Calculated properties

At the DFT-r2SCAN level, a Co dopant on a Cr site in α-TiCr2 (6.25% Co doping) shows a lattice parameter a of 6.809 Å, an average distance from the dopant site to its 6 nearest neighbors of 2.421 Å and a ΔV_atom/V_atom of -0.608 %.

According to DFT-r2SCAN, the neutral As vacancy in SnSi2As4 (P-42m, no. 111) (relative to the pure elements, supercell of 28 atoms) has a defect formation energy of 1.54 eV.

At the rVV10 level, a sheet of GaSBr (Pmn21, no. 31) (1 monolayer) shows a cleaving energy of 0.30 J m⁻².

According to PBE0, kesterite-type Cu2ZnSnSe4 has a calculated electronic gap between occupied and empty levels of 1.405 eV.